crystal; case; functional; remark; A_iso(²⁹Si) [MHz]; anisotropic HF interaction constant b for ²⁹Si (defined by A∥ = a + 2b) [MHz]
silicon (Si); interstitial copper neighboring substitutional zinc, charge 0, spin 1/2, about Cs symmetry, nucleus: Si with 3 Si at 2.34 to 2.36 Å, 1 Cu at 2.53 Å and 1 Zn at 2.55 Å, with the most spin, mean of 2 alike; DD-PBE0 on HSE06 geometries; the isotropic part lacks core polarization; -52.7; -18.6